DFT results

We ran r2SCAN on an O atom (bonded to 1 In and 2 Ga; 3.20 Å from the defect) at an O vacancy (charge +2; the missing O was bonded to 3 In; nearest metals In at 1.9 Å, In at 2.3 Å, In at 2.3 Å, Ga at 3.0 Å and Ga at 3.5 Å) in a-InGaZnO4 (cooling rate 3 K/ps) (remark: such values missed their lab check; a learned potential made the glass) and found that its C_Q (e²qQ/h) of ¹⁷O is 5.12 MHz and its electric field gradient asymmetry parameter is 0.41.